Computed values

| Compound | Case | Theory | Remark | O 1s XPS binding energy shift (initial-state approximation) referenced to the mean of all O sites in the defect-free film [eV] | Defect-induced initial-state shift in the O 1s binding energy of the same atom [eV] |
|---|---|---|---|---|---|
| low-density a-InGaZnO₄ (ρ = 5.53 g/cm³) | O atom (bonded to 2 In and 2 Ga; 3.26 Å from the defect) at interstitial H (charge +1; as a hydroxyl; nearest metals Zn at 2.4 Å, Zn at 2.4 Å, Zn at 2.4 Å, Ga at 2.4 Å and In at 2.7 Å) | DFT-r2SCAN | not checked against measurements; a learned potential made the glass; without the cell's charged background, about 0.2 eV higher per unit of positive charge; with the core hole its sign may differ | 0.88 | 0.01 |